When Nb3Ir (space group Pm-3n) is calculated with rev-vdW-DF2, the average DOS within approximately ±0.4 eV of the Fermi level is 0.770 states/eV per atom.
We ran DFT (LDA) on the AuZr₂ (001) surface (space group I4/mmm, tetragonal) (17.1 Å thick film) and found that its specific surface energy is 2.5 J/m2.
When the (100) surface of TiTaSi2 (space group Immm) (8.9 Å film) is calculated with DFT-PBE, the specific surface energy is 2.0 J/m2.
We ran MACE-MPA-0 (machine-learned potential) on neutral antisite K on the Rb sublattice in RbKSn₂O₃ (space group R-3m, rhombohedral) (28-atom supercell, +1% in-plane biaxial strain, (0001)-oriented in the ordered crystal's frame, pure-element reservoirs) and found that its E_f is -0.1 eV.
We ran revPBE+D3(BJ) on a Sb atom occupying a Mg lattice site in CaMgF₄ (space group Cmmm, orthorhombic) (1 of 4 replaced) (remark: doubtful: it includes the strain energy of another functional's geometry) and found that its energy of substitution is 5.9 eV.
We ran PBEsol+D3(BJ) on a freestanding sheet of ordered InTe₀.₂₅Se₀.₆₂₅S₀.₁₂₅ (space group Pm, monoclinic) (1L) and found that its electron affinity (EA) is 4.3 eV.
When CoPtGeSi (space group Pmn2₁, orthorhombic) is calculated with PET-OMat-S (machine-learned potential), the V/N is 14 Å³ per atom.
When the (001) surface of Li2PtF6 (space group P42/mnm) (9.2 Å film) is calculated with DFT (LDA), the electron affinity (EA) is 4.5 eV.
As measured, the (110) surface of K (Im-3m) has a work function of 2.39 eV (single crystal, (110) face). We ran WC on the elemental potassium (110) surface (space group Im-3m, cubic) (18.7 Å thick film) and found that its WF is 2.4 eV.
We ran optB88-vdW on the GaAlO₃ (10-11) surface (space group R-3, rhombohedral) (8.1 Å thick film) and found that its ionisation energy is 7.4 eV.
When PdTaNbSe6 (space group Cm) is calculated with rVV10, the mean layer spacing is 6.253 angstrom.
When the PdNiSi₂ (010) surface (space group Pmc2₁, orthorhombic) (17.8 Å thick film) is calculated with DFT-PBEsol (remark: doubtful: it includes the strain energy of another functional's geometry), the specific surface energy is 2.1 J/m2.